Si₀.₅Ge₀.₅(100) (2×1) reconstruction with one Cl on each atom of the dimers, etch step (*Si)GeCl3 + Cl(g) → *Si• + GeCl4(g) (Cl• breaking the last Ge-Si back bond, from the Ge side; once the site has reacted with 2 Cl2), at a site where one Ge atom starts bonded to Cl at 2.17, Cl at 2.17, Cl at 2.17, Si at 2.52 Å, 1.22 nm² cell by transition-state theory on RPBE//r2SCAN+rVV10 (remark: r2SCAN+rVV10 missed its lab check on barriers; includes the strain of a crowded layer; one random arrangement of the alloy; semilocal DFT tends to lower or remove radicals' barriers) -> log10 of the first-order rate constant in s⁻¹ for reaction of the adsorbed reactant at 25 °C 5.5